Q: What does DFT (PBE) give for Ga$_2$ScN$_3$ [P6$_3$mc]?
A: The cell length a is 3.317 Å and the cell length c is 16.02 Å.

Q: What does DFT (r2SCAN) give for In$_6$PSb$_5$ [P$\bar{3}$m1]?
A: The cell length a is 4.188 Å and the cell length c is 21.30 Å.

Task: estimate the DFT (PBEsol) result for MgSiO$_3$ [C2/m].
Answer: cell length a 10.69 Å, lattice parameter b 2.801 Å, cell length c 6.327 Å and β (conventional cell) 104.7 degrees

Q: What does DFT (PBE) give for Ga substituting for Zn (site 1 of 5) in Zn5Se2Te3 [Cm] (1 in 15)?
A: The cell length a is 7.394 Å, the lattice parameter b is 4.268 Å, the cell length c is 17.50 Å, the average bond length at the dopant site (4 nearest neighbors) is 2.725 Å and the volume change per atom is 1.404 %.

Task: estimate the DFT (PBE) result for MgZn$_2$O$_3$ [P3m1] (under +0.75% of biaxial strain in the (0001) plane ({111} on the underlying cubic axes)).
Answer: cell length a 3.295 Å and cell length c 7.933 Å

Task: estimate the DFT (PBE) result for an Y$_\text{Hf}$ center in Li$_6$Hf$_2$O$_7$ [C2/c] (1 in 4).
Answer: cell length a 10.50 Å, lattice parameter b 6.001 Å, cell length c 10.36 Å, average bond length at the dopant site (6 nearest neighbors) 2.246 Å and volume change per atom 2.815 %

Task: estimate the DFT-LDA result for Ga substituting for Si (site 6 of 7) in NbSi7C8 [P3m1] (4.76% Ga).
Answer: cell length a 3.098 Å, cell length c 20.59 Å and volume change per atom 0.955 %

Q: What does DFT (PBEsol) give for Hg substituting for Zn (site 1 of 5) in Zn5SeTe4 [R3m] (1 in 20)?
A: The cell length a is 4.250 Å, the cell length c is 51.95 Å, the average bond length at the dopant site (4 nearest neighbors) is 2.758 Å and the volume change per atom is 1.143 %.

Task: estimate the DFT (PBE) result for P substituting for Se in Cd2SeTe [R3m] (1 in 7).
Answer: cell length a 4.501 Å, cell length c 22.27 Å, average bond length at the dopant site (4 nearest neighbors) 2.530 Å and volume change per atom -1.216 %

Q: What does DFT (PBEsol) give for Br substituting for S in Zn2SSe [Pmn21] (1 in 8)?
A: The cell length a is 3.928 Å, the lattice parameter b is 6.777 Å, the cell length c is 6.440 Å, the average bond length at the dopant site (4 nearest neighbors) is 2.654 Å and the volume change per atom is 3.364 %.

Task: estimate the DFT (PBE) result for WMoSi$_4$ [Cmmm].
Answer: cell length a 4.558 Å, lattice parameter b 7.871 Å and cell length c 4.560 Å

Task: estimate the DFT (PBEsol) result for a (10-10) film of SrIn2 (about 9 Å thick).
Answer: cell length a 5.002 Å, lattice parameter b 7.945 Å, ⟨d$_{NN}$⟩ 3.177 Å and vertical height h between the lowest and highest atoms 7.571 Å